DFT results

We ran MACE-MPA-0 (machine-learned potential) on Ni$_7$Cu$_5$ in Pmm2, No. 25 and found that its incompressibility is 168 GPa. We ran DFT-r2SCAN on VNi$_2$Si$_3$ in P$\bar{4}$m2, No. 115 and found that its incompressibility is 177 GPa. When AuCuIn$_2$Te$_4$ in I$\bar{4}$, No. 82 is calculated with vdW-DF3-opt2, the incompressibility is 47 GPa. When Zr8Se3S in Imm2 is calculated with PET-OMAD-S (machine-learned potential), the incompressibility is 105 GPa. We ran PET-MAD-S 1.6 (machine-learned potential) on TlAsSe₃ in P2₁ and found that its incompressibility is 15 GPa. We ran PET-MAD-S 1.6 (machine-learned potential) on Hf3Ta3NbC7 in I4mm and found that its incompressibility is 243 GPa. We ran DFT-PBEsol on CaCu$_2$Si in P6$_3$/mmc, No. 194 and found that its incompressibility is 74 GPa. When Sn$_2$Zr$_3$Se$_8$ in C2/m, No. 12 is calculated with PET-OMAD-S (machine-learned potential), the incompressibility is 43 GPa. We ran MACE-MPA-0 (machine-learned potential) on MgZnCdSe$_2$Te in Cmc2$_1$, No. 36 and found that its incompressibility is 44 GPa. When Ti$_3$VC$_2$N$_2$ in Cm, No. 8 is calculated with DFT-PBEsol, the incompressibility is 294 GPa. We ran DFT-PBEsol on Y$_6$MgZn$_3$Ga$_2$ in Cm, No. 8 and found that its incompressibility is 65 GPa. When MgTa$_2$Se$_4$ in Pnnm, No. 58 is calculated with SOGGA, the incompressibility is 82 GPa.